Q: What does r2SCAN give for the TaCo3(0001) surface (R-3m, rhombohedral) (10.3 Å thin film)?
A: The density of states within about 0.2 eV of the Fermi energy is 0.469 states/eV per atom, the spin polarization near the Fermi level is -78.73 % and the maximum spin magnetic moment on a single atom is 1.331 μ_B.

Q: What does PBE+U give for Li4InVO6 (Cm)?
A: The V/N is 12.3 A^3/atom.